First-principles data

formula; case; functional; remark; log10 k_des (k_des in s⁻¹) for desorption of the intact molecule at 250 °C
amorphous SiO2 surface bearing 4.1 OH groups per nm²; "MoO2Cl2 adsorbed on a full inhibitor layer of octylphosphonic acid (bound by OctPO3H2 + OH* → PC8H18O3* + H2O; 4.1 per nm²), 1.45 nm² cell"; transition-state theory on r²SCAN+rVV10; "not checked against measurements; one patch of a glass that a learned potential made; the slab has a lower form; with estimated vibrations"; 12.7